Calculated properties

We ran r2SCAN on Cs2FBr in Fm-3m and found that its formation enthalpy is -2.3 eV atom⁻¹.
We ran rev-vdW-DF2 on Sr2ZrSnO6 in P4mm (remark: doubtful: it includes the strain energy of another functional's geometry) and found that its formation enthalpy is -3.0 eV atom⁻¹.
When Sn2SSe3 in P3m1 is calculated with MACE-MPA-0+D3(BJ) (machine-learned potential), the formation enthalpy is -0.4 eV atom⁻¹.
We ran PET-OMat-S (machine-learned potential) on half-Heusler NiTiSb and found that its formation enthalpy is -0.5 eV atom⁻¹.
When EuCo9Sn2 in I41/amd is calculated with PBE+U, the formation enthalpy is 0.1 eV atom⁻¹.
We ran SevenNet-l3i5 (machine-learned potential) on PdIr3Ge2Si2 in Pm and found that its formation enthalpy is -0.5 eV atom⁻¹.
We ran r2SCAN+rVV10 on Sn2BiTaO6 in Pmm2 and found that its formation enthalpy is -1.8 eV atom⁻¹.
When Sc2GaYN4 in Imm2 is calculated with PBE (remark: doubtful: it includes the strain energy of another functional's geometry), the formation enthalpy is -1.5 eV atom⁻¹.